DFT results

* diamond cubic silicon, Ni–Al complex (Ni$_{i}$–Al$_{Si}$), charge 0, spin 1/2, about Cs symmetry, nucleus: Si with 4 Si at 2.34 to 2.36 Å, 4.48 Å from the atom with the most spin, mean of 2 alike: DD-PBE0 on HSE06 geometries (remark: rough, as it's sensitive to the k-mesh; the isotropic part lacks core polarization) isotropic ²⁹Si hyperfine coupling a -4.05 MHz, axial ²⁹Si hyperfine coupling b (A∥ = a + 2b) -2.58 MHz